First-principles data

When tetragonal Au4CoMg6Ni (I4/mmm, tetragonal) is calculated with SevenNet-l3i5 (machine-learned potential), the volume is 16.9 Å³ per atom.